Crystal	System	Method	Remark	Electric quadrupole coupling constant C_Q of the O-17 nucleus [MHz]
amorphous In-Ga-O with In:Ga = 2:1	O atom (bonded to 3 In and 1 Ga; 3.13 Å from the defect) at an O vacancy holding one H (charge +1; as H on metal; the missing O was bonded to 2 In and 1 Ga; nearest metals Ga at 1.9 Å, In at 2.3 Å, In at 2.6 Å, In at 3.2 Å and In at 3.4 Å)	HSE06 on r2SCAN geometries	such values missed their lab check; a learned potential made the glass	2.89